Computed values

Compound & Method & E − E$_{start}$ [eV] \\
\hline
Si: the Si(001) surface with 1 N and 3 O added, structure 0b3842 & PBEsol & 0.24 \\
HfO2: monoclinic HfO2 with 1 Si added, and 1 Hf and 2 O removed, in charge state +2, structure 54ad15 & PBEsol & 0.03 \\
SiO2: α-quartz with 1 N and 1 O added, in charge state −2, structure 6cf45c & PBEsol & -0.80 \\